First-principles data

1. CdSiP₂ (P4₁2₁2, tetragonal), (100) surface plane: r²SCAN+rVV10 surface energy 0.64 J m-2
2. Na6Mg2Al2HfSnO12 (C2), (132) surface: r2SCAN surface energy 0.88 J m-2
3. BaLaCu4 (P6/mmm), (10-12) surface: r2SCAN surface energy 0.77 J m-2
4. La₄Os (I4₁/amd, tetragonal), (101) surface plane: LDA surface energy 0.72 J m-2
5. Cs₂Cu₃O₄ (R3̄m, rhombohedral), (022̄1) surface plane: r²SCAN+U+rVV10 surface energy 0.74 J m-2
6. Sc5Ta2N8 (C2/m), (20-1) surface: r2SCAN surface energy 1.39 J m-2
7. AcSn₃ (Pm3̄m, cubic), (331) surface plane: r2SCAN surface energy 0.58 J m-2
8. K₃BiPa₂O₉ (Cmmm, orthorhombic), (310) surface plane: r2SCAN (remark: may be polar) surface energy 0.96 J m-2
9. WTeO₆ (R3̄, rhombohedral), (101̄0) surface plane: r2SCAN surface energy 1.05 J m-2
10. ZnB12C2 (Imma), (112) surface: r2SCAN surface energy 2.45 J m-2
11. body-centered cubic K, (110) surface plane: r²SCAN+rVV10 surface energy 0.14 J m-2 [observed: K (Im-3m): mean surface energy 0.12 J/m²]
12. Sc₂NiRu (Fm3̄m, cubic), (311) surface plane: r2SCAN surface energy 2.08 J m-2
13. Ba₄ZnO (Cmcm, orthorhombic), (110) surface plane: r2SCAN surface energy 0.34 J m-2
14. aragonite (CaCO₃), (102) surface plane: r2SCAN surface energy 0.56 J m-2 [observed: CaCO3 (R-3c): surface energy 0.23 J/m² (single crystal, solid-vapour)]
15. TeClF₅ (P1, triclinic), (11̄0) surface plane: r²SCAN+rVV10 surface energy 0.11 J m-2
16. W₂TeSe₃ (R3m, rhombohedral), (0001) surface plane: r²SCAN+rVV10 surface energy 0.19 J m-2